Si-I, defect pair of a substitutional Au impurity and a H interstitial defect, charge 0, spin 1, about Cs symmetry, nucleus: Si with 4 Si at 2.36 Å, 5.97 Å from the atom with the most spin, mean of 2 alike by PBEsol on HSE06 geometries (remark: the ground state is unsure; the isotropic part lacks core polarization) => ²⁹Si isotropic hyperfine coupling constant -11.1 MHz, axial component b of the ²⁹Si hyperfine tensor (A∥ = a + 2b) -2.25 MHz
α-quartz SiO₂, defect pair of a B dopant on a Si site and a C dopant on an O site, charge -1, spin 1, about C1 symmetry, nucleus: Si with 3 O at 1.63 to 1.64 Å and 1 C at 1.78 Å, 1.78 Å from the atom with the most spin by r2SCAN on HSE06 geometries (remark: the isotropic part lacks core polarization) => ²⁹Si isotropic hyperfine coupling constant 32.4 MHz, axial component b of the ²⁹Si hyperfine tensor (A∥ = a + 2b) 2.89 MHz